{"compound": "RbLaF4", "space_group": "R-3m", "system": "(11-20) surface plane, 4.2 Å thick layer", "method": "PBEsol+D3(BJ)", "EA [eV]": 0.62}
{"compound": "CaBGeP", "system": "(100) film, about 8 Å thick (on the ordered crystal's own axes), with Zr for the outermost Ge", "method": "DFT (PBE)", "EA [eV]": 2.98}
{"compound": "ordered Si0.5Sn0.5", "space_group": "R-3m", "system": "(0001) surface plane, hydrogen-terminated film, 6.9 Å thick", "method": "DFT-LDA", "EA [eV]": 4.11}
{"compound": "MgZnO2", "space_group": "R3m", "system": "(11-20) surface, 4.8 Å film", "method": "DFT-LDA", "EA [eV]": 3.76}
{"compound": "CaCN2", "space_group": "R-3m", "system": "(11-20) surface, 7.4 Å film", "method": "DFT (PBEsol)", "EA [eV]": 1.59}
{"compound": "MgSiN2", "space_group": "R-3m", "system": "(11-20) surface, 5.7 Å film", "method": "r2SCAN meta-GGA", "EA [eV]": 2.10}
{"compound": "In3PSb2", "space_group": "P3m1", "system": "(11-20) surface, 6.7 Å film", "method": "DFT (PBEsol)", "EA [eV]": 4.52}
{"compound": "hexagonal Na3Bi", "space_group": "P6_3/mmc", "system": "(0001) surface plane, 14.4 Å thick layer", "method": "r2SCAN meta-GGA", "EA [eV]": 2.39}
{"compound": "ordered Ge0.75Si0.25", "space_group": "R3m", "system": "(11-20) surface plane, hydrogen-terminated film, 5.9 Å thick", "method": "DFT-LDA", "EA [eV]": 3.41}
{"compound": "ordered Hf0.5Zr0.5O2", "space_group": "Pmmn", "system": "(010) surface plane, 5.4 Å thick layer", "method": "DFT (PBE)", "EA [eV]": 2.29}
{"compound": "Ga2AlP3", "system": "(010) film, slab thickness ca. 12 Å, Miller indices {110} in the underlying cubic lattice, Sb substitution at the outermost P positions", "method": "HSE06@PBE", "EA [eV]": 3.85}
{"compound": "ordered PbS0.5Te0.5", "space_group": "R-3m", "system": "(11-20) surface plane, 4.4 Å thick layer", "method": "DFT (PBE)", "EA [eV]": 3.32}
{"compound": "Li2GeO3", "space_group": "Cmc2_1", "system": "(100) surface plane, 4.8 Å thick layer", "method": "LAK", "EA [eV]": 1.93}
{"compound": "ZnSiN2", "space_group": "R3m", "system": "(11-20) surface plane, 4.6 Å thick layer", "method": "HSE06@PBE", "EA [eV]": 4.20}
{"compound": "SnPbGe2", "space_group": "P3m1", "system": "(11-20) surface plane, 4.5 Å thick layer", "method": "PBE+D3(BJ)", "EA [eV]": 4.21}
{"compound": "ordered Cd0.25Zn0.75O", "space_group": "P3m1", "system": "(11-20) surface plane, 6.6 Å thick layer", "method": "r2SCAN meta-GGA", "EA [eV]": 4.66}
{"compound": "BiSb3Se4Te2", "space_group": "Pm", "system": "sheet, 1 monolayer", "method": "PBE+D3(BJ)", "EA [eV]": 4.64}
{"compound": "CdSb", "space_group": "Pbca", "system": "(001) surface plane, 13.1 Å thick layer", "method": "DFT (PBE)", "EA [eV]": 3.99}
{"compound": "BaCl2", "system": "(10-10) film, approx. thickness 14 Å, F instead of the outermost Cl", "method": "PBE+D3(BJ)", "EA [eV]": 1.94}
{"compound": "CaMgGe", "space_group": "F-43m", "system": "(110) surface plane, 9.6 Å thick layer", "method": "DFT (PBE)", "EA [eV]": 2.96}
{"compound": "wurtzite GaP", "space_group": "P6_3mc", "system": "(11-20) surface plane, 11.6 Å thick layer", "method": "HSE06@PBE", "EA [eV]": 3.64, "measured": "GaP (F-43m): electron affinity = 4 eV (300 K)"}
{"compound": "wurtzite CdO", "system": "(11-20) surface plane, 5.5 Å thick layer", "method": "HSEsol", "EA [eV]": 4.64}
{"compound": "MgO", "space_group": "F-43m", "system": "(110) surface plane, 9.8 Å thick layer", "method": "AM05", "EA [eV]": 2.35, "measured": "MgO (Fm-3m): electron affinity = 1 eV"}
{"compound": "orthorhombic InS", "system": "(001) surface plane, 3.9 Å thick layer", "method": "HSE06@PBE", "EA [eV]": 3.83}